DFT results

## monoclinic gallium(III) oxide, Hf–Mg defect pair (HfGa–MgGa), charge +1, spin 1/2, on the Ga site with 6 O at a mean 2.00 Å and the Ga site with 6 O at a mean 2.00 Å, about C1 symmetry, nucleus: Ga with 6 O at 1.93 to 2.09 Å, 2.09 Å from the atom with the most spin
DD-PBE0 on HSE06 geometries results
remark: the isotropic part lacks core polarization
⁶⁹Ga isotropic hyperfine coupling: -40.7 MHz
⁶⁹Ga anisotropic hyperfine parameter b (A∥ = a + 2b): -0.34 MHz

## cubic yttria (space group Ia-3), H–H defect pair (H(i)–H(i)), charge -1, spin 1/2, about C3 symmetry, nucleus: H with 4 Y at 2.31 Å and 6 O at 2.54 to 2.59 Å, part of the defect, 4.17 Å from the atom with the most spin
PBEsol on HSE06 geometries results
remark: this charge is never the stable one
¹H isotropic hyperfine coupling constant: 0.71 MHz
electron–nuclear dipolar coupling A_dip of ¹H (A∥ = A_iso + 2A_dip): 0.80 MHz
net spin within the atom's Voronoi cell: 0.000 electrons